Computed values

DFT-PBE predicts that GaAlN2 (space group P3m1) has a lowest Γ-point phonon frequency excluding acoustic modes (imaginary reported as negative) of 181.9 cm⁻¹.
DFT (LDA) gives HfZr3O8 (space group C222) (+1.5% biaxial strain in the (100) plane) a lowest Γ-point phonon frequency excluding acoustic modes (imaginary reported as negative) of 107.8 cm⁻¹, an ε∞ (isotropic average) of 4.394 and a n_avg (long-wavelength limit, mean over directions) of 2.096.
optB88-vdW gives Li2GeMoO6 (space group R-3) a lowest Γ-point phonon frequency excluding acoustic modes (imaginary reported as negative) of -90.12 cm⁻¹.
DFT-PBE predicts that NaMgAs (space group P4/nmm) (-2.4% biaxial strain parallel to (001)) has a lowest Γ-point phonon frequency excluding acoustic modes (imaginary reported as negative) of 95.09 cm⁻¹.
PBE+D3(BJ) predicts that ordered PbBr0.5I1.5 (space group P3m1) has a lowest Γ-point phonon frequency excluding acoustic modes (imaginary reported as negative) of 16.54 cm⁻¹, an ε∞ (isotropic average) of 5.828 and a n_avg (long-wavelength limit, mean over directions) of 2.414.
DFT-PBEsol predicts that ordered Sn0.125Ge0.125Si0.75 (space group P-42m) has a lowest Γ-point phonon frequency excluding acoustic modes (imaginary reported as negative) of 75.93 cm⁻¹.
DFT-PBEsol predicts that CsN2 (space group I4/mmm) has a lowest Γ-point phonon frequency excluding acoustic modes (imaginary reported as negative) of 152.5 cm⁻¹.
DFT (LDA) predicts that Al3P2As (space group P3m1) (+0.75% [0001] uniaxial strain) has a lowest Γ-point phonon frequency excluding acoustic modes (imaginary reported as negative) of 78.87 cm⁻¹.
DFT-PBE predicts that HfNbO4 (space group C2/m) has a lowest Γ-point phonon frequency excluding acoustic modes (imaginary reported as negative) of -30.53 cm⁻¹.
DFT-r2SCAN predicts that In2GaAlN4 (space group P-4m2) has a lowest Γ-point phonon frequency excluding acoustic modes (imaginary reported as negative) of 99.06 cm⁻¹.
PET-MAD-S 1.6 (machine-learned potential) gives WMo2N3 (space group P63/mmc) a lowest Γ-point phonon frequency excluding acoustic modes (imaginary reported as negative) of 69.66 cm⁻¹.
DFT-PBEsol predicts that fluorite-type nickel disilicide (-1.5% [001] uniaxial strain) has a lowest Γ-point phonon frequency excluding acoustic modes (imaginary reported as negative) of 310.0 cm⁻¹.
PW91 gives hcp ruthenium (-1.6% biaxial strain parallel to (10-10)) a lowest Γ-point phonon frequency excluding acoustic modes (imaginary reported as negative) of 200.9 cm⁻¹.
DFT-PBEsol predicts that rutile iridium oxide (uniaxial strain ∥ [001]: +2%, transverse dimensions constant) has a lowest Γ-point phonon frequency excluding acoustic modes (imaginary reported as negative) of 176.9 cm⁻¹.
PW91 gives AuAg3Sn4 (space group P2/m) a lowest Γ-point phonon frequency excluding acoustic modes (imaginary reported as negative) of 24.74 cm⁻¹.
r2SCAN+rVV10 gives ordered Sn0.5Si0.5O2 (space group P63mc) a lowest Γ-point phonon frequency excluding acoustic modes (imaginary reported as negative) of -122.7 cm⁻¹.